Calculated properties

## monoclinic ordered Sn0.25Ge0.75S0.5Te0.25Se0.25 [Cm]
HSE06 results
remark: doubtful: it includes the strain energy of another functional's geometry
excess enthalpy over a mechanical mixture of R3m SnGe3S2Se2 and R3m SnGe3S2Te2: 2.563 meV atom⁻¹